Simulation summary

Compound; Symmetry; Functional; N(E_F) [per eV per atom]
Ca2Pt4Ge3Bi; P-4m2, #115; r2SCAN; 0.45
Ti3TaMn2; P4/mmm, #123; r2SCAN; 0.90